First-principles data

- UHg2RbI6 [#148]: r²SCAN+U U–I nearest-neighbor distance 2.93 angstrom, Rb–I nearest-neighbor distance 3.73 angstrom, Rb–Hg nearest-neighbor distance 3.82 angstrom
- Zn3Ba2 [#63]: DFT (r2SCAN) distance between nearest zinc atoms 2.68 angstrom, Ba–Zn nearest-neighbor distance 3.43 angstrom
- RhCu2RbCl8 [#147]: r²SCAN+rVV10 Cu–Cl nearest-neighbor distance 2.17 angstrom, Rh–Cl nearest-neighbor distance 2.34 angstrom, Rb–Cl nearest-neighbor distance 3.46 angstrom
- SnZrSc2N [#123]: DFT (r2SCAN) Sc–N nearest-neighbor distance 2.21 angstrom, Zr–N nearest-neighbor distance 2.28 angstrom, Zr–Sn nearest-neighbor distance 3.12 angstrom
- Mg3CuSn [Pmma]: DFT (r2SCAN) Mg–Cu nearest-neighbor distance 2.71 angstrom, distance between nearest tin atoms 3.06 angstrom
- Al3Zr5Hf [#193]: DFT (r2SCAN) Zr–Al nearest-neighbor distance 2.81 angstrom, distance between nearest hafnium atoms 2.96 angstrom, distance between nearest zirconium atoms 2.96 angstrom
- Au3Pd4Cr2 [#12]: DFT (r2SCAN) Cr–Pd nearest-neighbor distance 2.77 angstrom, Pd–Au nearest-neighbor distance 2.77 angstrom
- ZrSc2MnS6 [#146]: DFT (r2SCAN) Mn–S nearest-neighbor distance 2.52 angstrom, Zr–S nearest-neighbor distance 2.53 angstrom, Sc–S nearest-neighbor distance 2.55 angstrom
- Rh2YLa [#38]: DFT (r2SCAN) distance between nearest rhodium atoms 2.82 angstrom, Y–Rh nearest-neighbor distance 2.91 angstrom, La–Rh nearest-neighbor distance 2.92 angstrom
- MoMgB4 [#71]: DFT (r2SCAN) distance between nearest boron atoms 1.71 angstrom, Mg–B nearest-neighbor distance 2.39 angstrom, Mo–B nearest-neighbor distance 2.41 angstrom
- Al2Zn3Ca [#191]: DFT (r2SCAN) Zn–Al nearest-neighbor distance 2.60 angstrom, Ca–Al nearest-neighbor distance 3.15 angstrom
- ZnCu2Ca3 [#123]: DFT (r2SCAN) Ca–Cu nearest-neighbor distance 3.07 angstrom, Ca–Zn nearest-neighbor distance 3.14 angstrom